Simulation summary

formula & symmetry & case & theory & remark & result \\
\hline
CdZn$_3$Se$_2$Te$_2$ & #6 & - & DFT (r2SCAN) & doubtful & hole mass (harmonic mean over directions) 0.487 m_e \\
SnSi$_3$C$_2$Ge$_2$ & #38 & - & DFT-PBE & - & volume 16.9 Å³ per atom \\
TlInAsBr & Fmmm & +1% biaxial strain in the (100) plane & DFT-PBE & - & density of states at the Fermi level 0.161 states/eV per atom; energy relative to the unstrained cell 0.440 meV/atom; mean in-plane stress, positive in tension 0.288 GPa \\
CaCuOTe & #47 & - & DFT-PBEsol & - & volume 22.2 Å³ per atom \\
Zn$_2$NCl & #156 & +1% (0001) biaxial strain & SevenNet-0+D3(BJ) (machine-learned potential) & - & volume 17.3 Å³ per atom \\
Pt$_8$GeSi$_7$ & #6 & -1% axial strain in the [001] direction & SevenNet-l3i5 (machine-learned potential) & - & volume 15.6 Å³ per atom \\
Li$_4$AuCuSb$_2$ & #160 & +3% (0001) biaxial strain & rev-vdW-DF2 & - & calculated band gap 0.00 eV \\
HfNbTi$_2$O$_8$ & #6 & - & RPBE & - & net moment 0.06 μB per atom \\
HfSTe & - & two-dimensional structure, strained +0.5% along both in-plane axes & DFT (LDA) & - & work function 4.96 eV \\
Be3ZnO4 & I-42m & - & HSE06@PBE & - & calculated smallest direct gap 6.166 eV \\
Cu4SiP10 & R3m & - & DFT-PBEsol & - & calculated band gap 0.00 eV \\
Li$_4$Fe$_3$NiO$_8$ & #166 & - & WC & doubtful & density of states within about 0.4 eV of the Fermi level 0.627 states/eV per atom; spin polarisation near the Fermi level -62.53 % \\
SnSi$_3$S$_8$ & #5 & sheared by +3.6% between the [010] and [001] axes & DFT-PBE & - & energy relative to the unstrained cell 2.200 meV/atom; shear stress 0.795 GPa \\
Ti$_2$TaCo$_6$Al$_3$ & #25 & +1.5% (001) biaxial strain & MACE-MPA-0 (machine-learned potential) & - & energy relative to the unstrained cell 4.083 meV/atom; mean in-plane stress, positive in tension 3.258 GPa \\
Sn$_4$S$_5$Se$_3$ & #8 & P = 4 GPa & MACE-MPA-0+D3(BJ) (machine-learned potential) & - & volume 21.5 Å³ per atom \\
CoNiSi$_4$ & #166 & +1% (10-10) biaxial strain & DFT (LDA) & - & density of states within about 0.4 eV of the Fermi level 0.217 states/eV per atom \\
Hg$_4$SeTe$_3$ & #215 & -3.6% axial strain in the [111] direction & PBE0 & doubtful: the step to a band edge, which was taken from another method's bands, may not hold here & calculated smallest direct gap 0.859 eV \\
α-GeSe & #62 & -0.8% (100) biaxial strain & DFT (LDA) & - & energy relative to the unstrained cell 1.306 meV/atom; mean in-plane stress, positive in tension -0.976 GPa \\
MgCd$_4$S$_4$Se & #160 & - & PET-OMat-S (machine-learned potential) & - & bulk modulus 51 GPa \\
Ni$_3$SeO$_6$ & #146 & +0.5% (10-10) biaxial strain & DFT-PBEsol & not the ground state & largest spin moment on one atom 1.537 μB; energy relative to the unstrained cell 0.462 meV/atom; mean in-plane stress, positive in tension 1.489 GPa \\
InAlO$_3$ & #155 & (10-10) biaxial strain, ε$_∥$ = +2%, ε$_⊥$ = 0 & DFT-PBEsol & - & calculated smallest direct gap 2.499 eV \\
Ca2SeTe & R-3m & -3% biaxial strain in the (10-10) plane, other dimensions held & HSE06@PBE & - & calculated band gap 2.28 eV \\
GaAlAs2 & C222 & -1.5% biaxial strain in the (010) plane & GFN1-xTB (tight binding) & - & volume 22.5 Å³ per atom \\
InB$_3$N$_2$P$_2$ & #25 & - & PBE+D3(BJ) & - & volume 13.6 Å³ per atom \\